{"formula": "magnesium sulfide (MgS)", "sg": "P-43m", "xc": "DFT (r2SCAN)", "magnetic moment per atom [μB/atom]": 0.00}
{"formula": "iridium tungsten telluride Ir2WTe6", "sg": "P2_1/m", "xc": "r2SCAN+rVV10", "formation enthalpy [eV/atom]": -0.20}
{"formula": "CaTi2Te5", "sg": "Cm", "xc": "DFT (r2SCAN)", "formation enthalpy [eV/atom]": -1.06}
{"formula": "titanium iron gallium carbide Ti2Fe2GaC3", "sg": "P6_3/mmc", "xc": "DFT (r2SCAN)", "magnetic moment per atom [μB/atom]": 0.00}
{"formula": "Hg5GaP2O", "sg": "P-1", "xc": "r2SCAN+rVV10", "crystal density [g/cc]": 9.16, "E_hull (compound itself excluded from the hull) [meV/atom]": 81, "cohesive energy (E_coh) [eV/atom]": 2.25, "DOS at EF [per eV per atom]": 0.15}
{"formula": "chromium tantalum nitride CrTa11N12", "sg": "P-62m", "xc": "DFT (r2SCAN)", "site magnetic moment (max.) [μB]": 1.74, "saturation magnetization [T]": 0.00, "unsigned degree of spin polarisation at EF [%]": 0.00, "energy by which FM order is favored over the best competing order [meV per magnetic atom]": -27}
{"formula": "SnCr3Ti3GeSi", "sg": "P-6", "xc": "DFT (r2SCAN)", "bulk modulus [GPa]": 118}
{"formula": "TiTaFe6", "sg": "P-6m2", "xc": "DFT (r2SCAN)", "formation enthalpy [eV/atom]": 0.08}
{"formula": "AlMn2Sm2Ge2Si", "sg": "Amm2", "xc": "DFT (r2SCAN)", "crystal density [g/cc]": 6.49, "DOS at EF [per eV per atom]": 0.376}
{"formula": "AgMnSbO4F2", "sg": "P-1", "xc": "r2SCAN+U+rVV10", "crystal density [g/cc]": 6.27, "E_hull (compound itself excluded from the hull) [meV/atom]": -6, "DOS at EF [per eV per atom]": 0.05}
{"formula": "strontium ruthenium arsenide SrRu2As2", "sg": "I4/mmm", "xc": "DFT (r2SCAN)", "shear elastic modulus [GPa]": 43, "Young's modulus E [GPa]": 109}
{"formula": "erbium manganese oxide Er6Mn5O18", "sg": "P2_1/c", "xc": "r2SCAN+U", "shear elastic modulus [GPa]": 75, "Young's modulus E [GPa]": 197}
{"formula": "Re2TcO6", "sg": "P-31m", "xc": "hybrid DFT (HSE06)", "calculated minimum vertical gap between the valence and conduction bands [eV]": 0.76}
{"formula": "hafnium manganese silicide Hf2Mn3Si", "sg": "P6_3/mmc", "case": "(10-11) face", "xc": "DFT (r2SCAN)", "surface energy [J m-2]": 2.26}
{"formula": "copper manganese vanadium selenide CuMnVSe4", "sg": "Imma", "case": "transition: Curie", "xc": "r2SCAN+rVV10 fit to orders", "mean-field Curie temperature from energy mapping [K]": 698, "Curie-Weiss temperature from energy mapping [K]": 595, "spin-wave bandwidth (total-energy mapping method) [meV]": 280, "magnon stiffness by total-energy mapping analysis [meV Å²]": 543}
{"formula": "MnNBr", "sg": "Pmmn", "xc": "r2SCAN+rVV10", "remark": "the magnetic order is undecided", "site magnetic moment (max.) [μB]": 2.69, "saturation magnetization [T]": 0.70, "energy by which FM order is favored over the best competing order [meV per magnetic atom]": 1}
{"formula": "Cd3InCr8AsSe3S12", "sg": "P1", "xc": "DFT (r2SCAN)", "volume per atom [Å3/atom]": 20.2}
{"formula": "niobium nitride Nb5N6", "sg": "P6_3/mcm", "xc": "DFT (r2SCAN)", "shear elastic modulus [GPa]": 164, "Young's modulus E [GPa]": 414}
{"formula": "Ti2Mn3Fe", "sg": "R-3m", "xc": "DFT (r2SCAN)", "crystal density [g/cc]": 6.61, "cohesive energy (E_coh) [eV/atom]": 4.06, "DOS at EF [per eV per atom]": 0.462}
{"formula": "LaCCl", "sg": "C2/m", "xc": "r2SCAN+rVV10", "layer exfoliation energy [meV Å⁻²]": 13.3}
{"formula": "barium manganese cadmium arsenide Ba3Mn4Cd2As4", "sg": "I4/mmm", "xc": "DFT (r2SCAN)", "bulk modulus [GPa]": 42}
{"formula": "MgPdBi2 intermetallic", "sg": "P3m1", "xc": "r2SCAN+rVV10", "crystal density [g/cc]": 9.06, "E_hull (compound itself excluded from the hull) [meV/atom]": 53, "cohesive energy (E_coh) [eV/atom]": 3.15, "DOS at EF [per eV per atom]": 0.54}
{"formula": "YSc2Ge", "sg": "P21/c", "xc": "DFT (r2SCAN)", "remark": "the magnetic order is undecided", "magnetic moment per atom [μB/atom]": 0.33}
{"formula": "IrO(NO3)2", "sg": "Cmcm", "xc": "r2SCAN+rVV10", "crystal density [g/cc]": 4.71, "E_hull (compound itself excluded from the hull) [meV/atom]": 85, "cohesive energy (E_coh) [eV/atom]": 4.07, "DOS at EF [per eV per atom]": 0.16}